Computed values

At the DFT-PBEsol level, orthorhombic ordered Mg₀.₅Zn₀.₅ [Pmma, #51] shows a speed of sound (shear waves, polycrystal) of 2.102 km s⁻¹ and a Debye temperature from elastic wave velocities of 272.8 K.

According to DFT-PBE, tetragonal CaMgS₂ [P4/mmm, #123] has a speed of sound (shear waves, polycrystal) of 4.096 km s⁻¹ and a Debye temperature from elastic wave velocities of 490.8 K.

At the DFT-PBEsol level, fluorite-type HgF₂ (remark: doubtful) shows a speed of sound (shear waves, polycrystal) of 1.312 km s⁻¹ and a Debye temperature from elastic wave velocities of 183.1 K.

According to DFT-PBEsol, monoclinic Cu₃AlGa₂O₆ [C2/m, #12] has a speed of sound (shear waves, polycrystal) of 3.393 km s⁻¹ and a Debye temperature from elastic wave velocities of 515.3 K.

At the DFT-PBEsol level, cubic ordered K₀.₅Na₁.₅O [Pn3̄m, #224] shows a speed of sound (shear waves, polycrystal) of 2.430 km s⁻¹ and a Debye temperature from elastic wave velocities of 321.0 K.

At the DFT-PBEsol level, AlBAs2 [R3m] (+1.6% biaxial strain in the (0001) plane) shows a speed of sound (shear waves, polycrystal) of 3.696 km s⁻¹ and a Debye temperature from elastic wave velocities of 459.0 K.

At the PET-OMAD-S (machine-learned potential) level, CuAu-ordered GaSb₀.₅As₀.₅ [P4̄m2, #115] shows a speed of sound (shear waves, polycrystal) of 2.447 km s⁻¹ and a Debye temperature from elastic wave velocities of 274.5 K.

According to DFT (LDA), cubic ordered YAs₀.₂₅P₀.₇₅ [Pm3̄m, #221] has a speed of sound (shear waves, polycrystal) of 3.576 km s⁻¹ and a Debye temperature from elastic wave velocities of 421.4 K.